[r2SCAN] amorphous La2O3 with one added La atom, charge +3, Fermi level at the gap centre, ⟨lowest-energy site⟩ averaged over the simulation cells (remark: not checked against measurements; a learned potential made the glass; the glass settled further in some cells): incorporation energy with respect to bulk La = -5.36 eV, solution energy relative to a free lanthanum atom = -9.29 eV
[HSE06 on r2SCAN geometries] amorphous HfO2 with one added Ir atom, charge +2, Fermi level at the gap centre, ⟨lowest-energy site⟩ averaged over the simulation cells (remark: not checked against measurements; a learned potential made the glass; the glass settled further in some cells): solution energy relative to a free iridium atom = -3.38 eV
[PBEsol on rescaled RPBE geometries] Ni (nickel) in Fm-3m, interstitial Cl, ferromagnetic phase, Cl at its ground-state site, 6 Ni in its first shell, Cl2 gas as the chlorine source (remark: not checked against measurements): solution energy without ZPE correction = 4.34 eV, solution energy including RPBE zero-point energy = 4.38 eV
[PBEsol on rescaled r2SCAN geometries] Ni2Si (dinickel silicide) in Pnma, interstitial H, preferred site, H chemical potential from H2(g) (remark: not checked against measurements): solution energy without ZPE correction = 0.75 eV, energy of dissolution (r2SCAN ZPVE included) = 0.76 eV
[r2SCAN+rVV10 on r2SCAN geometries] La-atom interstitial in amorphous SiCN:H film material with hydrogen concentration of 39 at.%, charge state 0, averaged over the lowest-energy site in each cell (remark: not checked against measurements; the glass is a bond-switching model): incorporation energy with respect to bulk La = -0.44 eV, solution energy relative to a free lanthanum atom = -4.65 eV
[r2SCAN on r2SCAN+rVV10 geometries] porous organosilicate glass (SiCOH) with two methyl groups to three Si (modelled as Si27C18O45H54), one CH4 molecule, at one cell's lowest site, centred 2.82 Å from the nearest atom of the undisturbed glass, closest contact H to H 2.53 Å (remark: not checked against measurements; the glass is a bond-switching model): incorporation energy relative to the isolated gas species (negative if bound) = -0.07 eV
[optB86b-vdW on r2SCAN geometries] TiSi2 (titanium disilicide) in Fddd, In on the Ti site, rich conditions defined by equilibrium with the elemental solids or by vacancy formation energies falling to zero, other intermetallic or compound phases disregarded (remark: not checked against measurements): heat of solution of bulk indium at the Ti-rich limit = 4.24 eV, heat of solution of bulk indium at the Si-rich limit = 2.59 eV
[PBE0-D3(BJ) on r2SCAN+rVV10 geometries] phosphosilicate glass (PSG) with P:Si = 1:8 (Si32P4O74 model), one Cl2 molecule, energetically preferred site in one glass model, centered 3.07 Å from the nearest atom of the unperturbed network, closest approach Cl–O at 3.00 Å (remark: not checked against measurements; the glass is a bond-switching model): incorporation energy relative to the isolated gas species (negative if bound) = -0.56 eV